* β-titanium: MACE-MPA-0 (machine-learned potential) (remark: doubtful: the cell is unstable against strain in DFT) elastic stiffness c11 71.15 GPa, elastic stiffness c12 94.93 GPa, elastic stiffness c44 31.87 GPa
* AgAu2Pt in F-43m: PET-MAD-S 1.6 (machine-learned potential) elastic stiffness c11 109.6 GPa, elastic stiffness c12 143.2 GPa, elastic stiffness c44 64.02 GPa
* GeSn4C5 in R3m, No. 160: PET-OMAD-S (machine-learned potential) elastic stiffness c11 131.9 GPa, elastic stiffness c12 107.8 GPa, elastic stiffness c13 25.71 GPa, elastic stiffness c33 142.2 GPa, elastic stiffness c44 -43.27 GPa
* ScNaSn in F-43m, No. 216: PET-MAD-S 1.6 (machine-learned potential) (remark: doubtful: the cell is unstable against strain in DFT) elastic stiffness c11 27.78 GPa, elastic stiffness c12 47.09 GPa, elastic stiffness c44 11.71 GPa